zinc-blende GaAs (space group F-43m), Pt on Ga's site, charge +1, spin 1, about Cs symmetry, nucleus: As with 4 Ga at 2.45 to 2.46 Å, 6.2 Å from the atom with the most spin, mean of 2 alike, the higher in isotropic coupling's size of 2 such by DD-PBE0 on HSE06 geometries (remark: the ground state is unsure; sensitive to the k-mesh; the isotropic part lacks core polarization) => A_iso(⁷⁵As) 23.4 MHz, ⁷⁵As anisotropic hyperfine constant b (A∥ = a + 2b) 4.68 MHz